DFT results

Compound, Symmetry, Theory, Result
Ag1 Ga1 Hg1 Se4 Zn1, I-4, r2SCAN+rVV10, density 6.32 g/cm³; energy above competing phases 9 meV/atom; cohesive energy 2.95 eV/atom
Cu1 Ho1 In1, P-62m, r²SCAN, density 9.28 g/cm³; energy above competing phases -37 meV/atom; states at Fermi level 0.35 per eV per atom
Cu1 Ga2 Ta1, P4/mmm, r²SCAN, density 10.95 g/cm³; energy above competing phases 40 meV/atom; cohesive energy 4.58 eV/atom; states at Fermi level 0.20 per eV per atom
Al2PBr3, I-42d, r²SCAN, density 3.22 g/cm³; energy above competing phases 33 meV/atom; cohesive energy 3.48 eV/atom